First-principles data

r2SCAN+rVV10 gives the reaction O-H* + O-SnMe3* → (O)2SnMe2* + CH4 (later ligand exchange; following O-H* + SnMe4 → O-SnMe3* + CH4; the grafted Sn is bonded to one O of the surface) on OH-functionalized amorphous SiO<sub>2</sub> (4.1 groups/nm²) (in-plane supercell area of 1.45 nm²) (remark: may be largely strain; one patch of a glass that a learned potential made) a zero-point correction to the reaction energy to the separated products of -0.03 eV.
LAK + Landauer transport predicts that interstitial O at the Σ27 35.4° asymmetric GB (1 -4 1)/(-11 -4 5) in fcc Ir (number 16 of 123 candidate sites, most stable first, ranked by a machine-learned force field, solute areal density 1.06 nm⁻²) (remark: the same calculation in r2SCAN missed its lab check on pure metals' clean boundaries; the solute changed the boundary's structure) has an increase in resistance-area product over the clean boundary of 0 fΩ m², a RA of 0.649 fΩ m², a mean reflection coefficient for electrons arriving from the (1 -4 1) grain of 56.9 %, a mean reflection coefficient for electrons arriving from the (-11 -4 5) grain of 56.1 % and an area-normalised Landauer conductance, G/A of 0.8707 ×10¹⁵ S/m².
HSE06 ΔSCF on r2SCAN+rVV10 geometries gives a C atom (in C6H17HfN2O; bonded to 2 H, N and C; 1.1 Å below the adsorbate-free surface's top heavy atom) of the adsorbed product of the step O-Hf(NEtMe)3* + H2O → O-Hf(NEtMe)2(OH)* + HNEtMe (earlier: Hf(NEtMe)4 binds at O-H and loses NEtMe as HNEtMe) on amorphous HfO<sub>2</sub> surface with OH at an areal density of 6.7 nm⁻² (at a coverage of 0.84/nm²) (remark: its lab check passed, but had no case like this; one small patch, and a learned potential made the glass; the product may have lower forms) a C 1s BE (vs. E<sub>vac</sub> of the adsorbate-free surface, one-point calibration to experiment) of 289.68 eV.
r2SCAN+rVV10 predicts that an isolated slab with 6 metal-atom layers built from bulk P21/c Hf<sub>0.5</sub>Zr<sub>0.5</sub>O<sub>2</sub> in the (001) orientation (Hf–Zr plane-alternated film, 2×1 periodicity, bare, 2 Nd_Hf and 1 V_O per cell of area 53 Å², dopants in the surface cation layer on the lower-vacuum-level side of the undoped film) (remark: not checked against measurements; includes a lasting rearrangement of the host; the k-mesh can miss a band edge; 4f levels left out) has an ionization potential, face with the higher vacuum level before doping of 8.11 eV, an E<sub>vac</sub> − E<sub>VBM</sub> at the face with the lower vacuum level before doping of 6.20 eV, an electron affinity of the surface that had the higher vacuum level before doping of 3.76 eV, an EA, face with the lower undoped vacuum level of 1.85 eV and a theoretical energy gap (counting any surface states) of 4.35 eV.
DFT (r2SCAN) predicts that an H atom (neighbours Zn at 1.73 Å (which has 3 O), In at 1.87 Å (3 O); nearest O at 2.65 and 2.69 Å) at an O vacancy with one H 4.3 Å away (charge +1; as H on metal; the missing O was bonded to 2 In and 1 Ga; the metals nearest to the vacant site are Ga at 1.9 Å, In at 2.4 Å, In at 2.9 Å, Zn at 3.3 Å and Zn at 4.0 Å) in low-density amorphous InGaZnO<sub>4</sub> (4.75 g/cm³) (remark: such values missed their lab check, which had only other elements; a learned potential made the glass) has an electric quadrupole coupling constant C_Q of the ²H nucleus of 0.050 MHz and an asymmetry parameter η of the electric field gradient tensor of 0.55.
hybrid DFT (HSE06) gives a Ge dangling bond (backed by three O) with P in place of the Ge near the interface of GeO2 on Ge(001) (3.6 Å into the amorphous GeO2 from interface 2) (remark: one site in one model; shallow levels aren't counted) a most stable charge state over the full Ge bandgap of 0.00 e.
ωB97M-V/SMD//B3LYP-D4 predicts that the first saddle point along the Ga–O bond-breaking path for Ga(OH)<sub>2</sub>(H<sub>2</sub>O)-OGa(OH)<sub>2</sub>(H<sub>2</sub>O) (Ga<sub>2</sub>O<sub>3</sub> cluster model) + F⁻ in water (3 further explicit waters, etchant at 1 mol/L, a path on which the metal first binds the new group; at this point: Ga-F forms) has a Ga(central)–O(leaving) Wiberg index of 0.46.
r2SCAN ΔSCF on HSE06 geometries predicts that an O atom (bonded to 3 Hf at 2.05 to 2.08 Å; 1.4 Å from the defect's centre; 2.6 Å into the amorphous HfO2 from the SiO2/HfO2 interface nearest the channel's upper face) at an O vacancy (charge 0; 1.6 Å into the amorphous HfO2 from the SiO2/HfO2 interface nearest the channel's upper face) in a stack of HfO<sub>2</sub>/SiO<sub>2</sub> bilayer on (001) silicon (remark: atoms' shifts narrowly missed their lab check; one small model of the interface; atoms move off their sites; the defect has rebonded away from its first site; includes this model's interface dipole) has an O 1s XPS peak shift on the binding-energy scale, measured from the mean position inside the defect-free amorphous SiO<sub>2</sub> covering the top of the channel of -1.34 eV.
DFT (LDA) predicts that rutile TiO2 with 4 interstitial H and 1 Ti vacancy in 16 formula units (lowest-energy configuration found, relaxed to zero stress, space group P1, parent rutile axes with a ≤ b) (remark: the same calculation in r2SCAN+rVV10 missed its lab check; the rutile cell can't hold a distortion that may lower it; the cell is polar, so this may be a frozen ferroelectric's response; undoped rutile TiO2 comes out much too soft) has a frequency of the a-polarised soft phonon of 77 cm^-1, a b-axis soft-mode frequency of 77 cm^-1, a soft-mode wavenumber along c of 84 cm^-1, a relative weight of the soft mode in the phonon part of the permittivity (E ∥ a) of 0.14, a proportion of the ionic dielectric response along b arising from the soft phonon of 0.25 and a soft-mode share of the c-axis lattice permittivity of 0.14.
r2SCAN+rVV10 predicts that WCl<sub>5</sub> adsorbed on the clean C54 TiSi<sub>2</sub>(001) surface (coverage 0.64 × 10¹⁴ cm⁻², molecular state) (remark: the thin slab distorts; the surface is metastable, as it has a lower form; at best metastable, as a reacted form is lower in r2SCAN+rVV10) has a total Bader charge summed over the adsorbate atoms, net of nuclear charge of -1.80 e, a ΔΦ of 1.24 eV and an adsorbate magnetic moment, Hirshfeld spin analysis, magnitude of 0.90 μB.
PBEsol on HSE06 geometries predicts that the Ti<sub>Hf</sub>–C<sub>O</sub> center in ordered Hf<sub>0.5</sub>Zr<sub>0.5</sub>O<sub>2</sub> [Pc] (polar orthorhombic polymorph, (001) planes occupied alternately by hafnium and zirconium, net charge +1, electron spin 1/2, at the oxygen position averaging 2.11 Å from 2 Hf and 1 Zr, symmetry close to C1) (remark: this charge is never the stable one) has a total carbon spin population of 0.54 electrons, a total hafnium spin population of 0.07 electrons, a total oxygen spin population of 0.30 electrons, a total titanium spin population of -0.02 electrons and a total zirconium spin population of 0.11 electrons.
harmonic transition-state theory on rev-vdW-DF2 gives the reaction SiFN(CH3)2* → SiN(CH3)2* + F* on Si-terminated HfSi(210) (axes b < c < a) (remark: this method missed its lab check on barriers) a log10(k<sub>1</sub>/s⁻¹), forward step, T = 200 °C of 7.4, a log10(k<sub>1</sub>/s⁻¹), forward step, T = 300 °C of 8.4, a log10(k<sub>1</sub>/s⁻¹), forward step, T = 400 °C of 9.1 and a log10(k<sub>rev</sub>/s⁻¹) at 300 °C, per site at unit coverages of 6.9.
DFT (r2SCAN) gives an In atom (bonded to 4 O and 1 H; to 5 O without the defect; 1.96 Å from the defect) at interstitial H (charge -1; as H on metal; nearest metals Zn at 1.8 Å, In at 2.0 Å, Zn at 2.0 Å, Ga at 3.1 Å and Zn at 3.6 Å) in amorphous indium gallium zinc oxide with an atomic ratio of In:Ga:Zn = 1:3:2 (remark: not checked against measurements; a learned potential made the glass; usually not the lowest form at this charge; includes a lasting rearrangement of the glass; without the cell's charged background, about 0.2 eV higher per unit of positive charge; with the core hole its sign may differ) an In 1s binding energy shift in the initial-state approximation, relative to the In mean in the pristine film of 0.26 eV and an In 1s binding energy shift without final-state effects, relative to the same atom in the absence of the defect of 0.51 eV.
HISS predicts that Si on Al's site near the interface of amorphous Al2O3 on amorphous InGa3Zn2O8 (1.9 Å into the amorphous Al2O3 from interface 2, at a site bonded to 4 O, Fermi level at the VBM of amorphous InGa3Zn2O8, against Si and fcc Al) (remark: one site in one model; a hybrid's energy for a metal is a doubtful reference; not checked against measurements) has a formation energy for a defect charge of +1 of -2.81 eV.
DFT-PBEsol gives hexagonal Os [P6<sub>3</sub>/mmc] (tensile loading in the [2-1-10] direction, uniaxial stress state) a true stress at 1% elongation of 6.54 GPa, a true stress at 2.5% elongation of 15.1 GPa, a true stress at 5% elongation of 26.5 GPa, a true stress at 7.5% elongation of 34.6 GPa, a true stress at 10% elongation of 39.5 GPa and a true stress at 12.5% elongation of 40.7 GPa.
r2SCAN+rVV10 gives a free-standing (010) film of 10 cation layers cut from θ (C2/m) Al2O3 (indexed on a 11.8 × 2.9 × 5.6 Å cell, with 6 H2O taken up on each face per 64 Å² cell) (remark: not checked against measurements) a mean cation–O bond length for 3-coordinate O at the surface of 1.81 Å, an average q<sub>Bader</sub> of surface O bound to 3 cations of -1.65 e, an average bond length of surface OH bonded to 1 metal atom of 1.84 Å, a mean net Bader charge of OH attached to 1 cation at the surface of -0.81 e, a mean surface M–(μ_2-OH) distance of 1.83 Å and a mean Bader charge q<sub>B</sub> of surface OH species shared by 2 metal centres of -0.86 e.